crystal, space group, case, method, remark, result
Cd2ZnSeTe2, "I-4m2, #119", in the Hg2ZnSeTe2 lattice, GGA-PBEsol, without LO-TO splitting, maximum zone-center phonon frequency (no LO-TO splitting) 182 cm⁻¹
Hf2SSe2Te, Pm, -, r2SCAN+D3(BJ), -, volume per atom 26.4 Å^3/atom
BaPdO3, "R-3, #148", in the CaPdO3 lattice, mTASK, -, calculated min. direct gap 1.291 eV
TlSiS3, "P-31m, #162", +0.5% (0001) biaxial strain, PET-OMAD-S+D3(BJ) (machine-learned potential), -, softest optical mode frequency at q = 0 (negative if unstable) 21.58 cm⁻¹